Formula & Symmetry & System & Method & Density of states within about 0.2 eV of the Fermi level [states/eV per atom] \\
\hline
Zr3Ti2N5 & C2/m & (100) surface, 14.2 Å film & DFT (PBEsol) & 0.463 \\
GeRh & Pnma, no. 62 & - & PW91 & 0.498 \\